First-principles data

thermal ALD of ruthenium on Ru(101̄5) with ruthenocene as the precursor and O₂ as the co-reactant (doses: 10 Pa for 2 s then 100 Pa for 10 s, with 5 s purges) was studied in a mean-field microkinetic model on optB88-vdW//rev-vdW-DF2 (worse than guessing on published processes) (remark: this model missed its lab check; every site acts as a step edge in the model; the precursor already loosens a ligand as it lands; the model has no sink for the precursor's carbon, so any that stays limits growth; saturation is unsure, as dense layers rebuild the surface; self-limited growth), where its net Ru growth per cycle (200 °C) equals 1.8 atoms/nm², its net Ru growth per cycle (300 °C) equals 2.3 atoms/nm² and its net Ru growth per cycle (400 °C) equals 2.8 atoms/nm².